First-principles data

Task: estimate the vdW-DF-cx result for Zn6HgMgS4Te4 (Pm, no. 6) (remark: doubtful: it includes the strain energy of another functional's geometry).
Answer: E_mix (ref. MgZn3S2Te2 and HgZn3S2Te2, both R3m) -6.035 meV per atom